Calculated properties

formula & space group & case & theory & result \\
\hline
MoNbSe8W2 & Imm2, #44 & - & PBE+D3(BJ) & unit-cell edge length a 3.317 Å; b-axis length 25.24 Å; cell length c 5.748 Å; calculated density 8.203 g/cc; ⟨d_NN⟩ 2.542 Å; minimum distance from Nb to its nearest neighbors 2.564 Å \\
Al4CuPt & P4/mmm, #123 & - & GGA-PBE & unit-cell edge length a 4.231 Å; cell length c 5.761 Å; calculated density 5.902 g/cc; ⟨d_NN⟩ 2.547 Å; minimum distance from Al to its nearest neighbors 2.542 Å; longest Al–neighbour distance in the first coordination sphere 2.992 Å \\
HZO (HfZrO4) & I4_1/a, #88 & - & GGA-PBE & unit-cell edge length a 5.099 Å; cell length c 10.51 Å; calculated density 8.111 g/cc; ⟨d_NN⟩ 2.065 Å; minimum distance from O to its nearest neighbors 2.061 Å; longest O–neighbour distance in the first coordination sphere 2.082 Å \\
Ge3Sn & P6_3mc, #186 & biaxially strained by -1% in the (0001) plane & GGA-PBEsol & unit-cell edge length a 4.125 Å; cell length c 13.73 Å; calculated density 5.524 g/cc; ⟨d_NN⟩ 2.505 Å; minimum distance from Sn to its nearest neighbors 2.581 Å; longest Sn–neighbour distance in the first coordination sphere 2.637 Å \\